Calculated properties

Q: What does DFT-r2SCAN give for neutral antisite ruthenium on the zirconium sublattice (Ru_Zr) in ZrRuPdGa [I-4m2, No. 119] (32-atom simulation cell, with respect to the elemental phases)?
A: The formation enthalpy is 2.58 eV.

Task: estimate the DFT-r2SCAN result for LaSc2Al3(110) [P4/mmm, No. 123] (7.3 Å thin film).
Answer: WF 3.58 eV

Task: estimate the vdW-DF result for neutral antisite aluminum on the rhodium sublattice (Al_Rh) in RhCu2Al4 [Cmmm, No. 65] (calculated in a cell of 42 atoms).
Answer: DOS within ~0.4 eV of EF 0.204 states/eV per atom

Q: What does DFT (LDA) give for the (11-20) surface plane of AgInTe2 (silver indium telluride) [P3m1, No. 156] (4.6 Å thin film)?
A: The ionisation energy is 5.56 eV.

Task: estimate the MACE-MPA-0 (machine-learned potential) result for Ti8Pb3SiN4 [R-3m, No. 166].
Answer: θD from the mean sound velocity 398.5 K

Q: What does DFT (LDA) give for D019 TiCo3?
A: The total magnetic moment per atom is 0.00 μB per atom.

Q: What does DFT-PBEsol give for gallium at the nickel position (Ga_Ni) in L12 Ni3Fe (on 1 of 24 sublattice sites)?
A: The DOS within ~0.4 eV of EF is 0.924 states/eV per atom, the spin polarization around the Fermi energy is -61.31 %, the net magnetic moment of the simulation cell (spin only) is 36.44 μB and the largest local magnetic moment (spin contribution) is 2.881 μB.

Q: What does DFT-r2SCAN give for germanium at the gallium position (Ge_Ga) in In2GaP2Sb [Imm2, No. 44] (on 1 of 5 sublattice sites)?
A: The unit-cell parameter a is 4.245 Å, the lattice parameter b is 12.60 Å, the c lattice constant is 6.024 Å, the mean dopant–neighbour distance over the 4 closest atoms is 2.534 Å and the ΔV/V (per-atom volumes) is 0.991 %.

Q: What does PBEsol+SOC give for a nanosheet of FeNiSe4 [C2/m, No. 12] (2 ML)?
A: The DOS within ~0.2 eV of EF is 0.625 states/eV per atom, the largest local magnetic moment (spin contribution) is 1.557 μB and the magnitude of the largest atomic orbital magnetic moment is 0.076 μB.

Q: What does DFT (LDA) give for Si substituting for Ga in Ca5GaGe2 [I4/mcm] (1 in 4) (remark: doubtful: the average over energy may be far from the value at the Fermi level itself, and can even change the other way)?
A: The DOS within ~0.4 eV of EF is 0.594 states/eV per atom.

Q: What does DFT-r2SCAN give for TiW5PtAl [Pmm2, No. 25]?
A: The bulk modulus B0 is 264 GPa.

Task: estimate the DFT-HSE06 result for a neutral vacancy on the strontium sublattice (V_Sr) (15-fold site) in Sr3Zn3Al [P-1, No. 2] (calculated in a cell of 28 atoms).
Answer: DOS within ~0.4 eV of EF 0.550 states/eV per atom

Q: What does DFT-r2SCAN give for the (010) surface of Hf3Ni2Si4 [C2/m] (7.8 Å film)?
A: The surface energy σ is 2.01 J/m².

Task: estimate the DFT-r2SCAN result for La4Pd4Zn3Sn [Pm, No. 6].
Answer: isotropic aggregate VS 1.577 km s⁻¹ and θD from the mean sound velocity 188.7 K

Q: What does optPBE-vdW give for the (100) surface of Na5BrI4 [I4/mmm] (9.0 Å film)?
A: The ionisation energy is 5.79 eV.

Q: What does r2SCAN+SOC give for Ti2PtSi2 [P4/mbm, No. 127]?
A: The E_f is -0.94 eV atom⁻¹.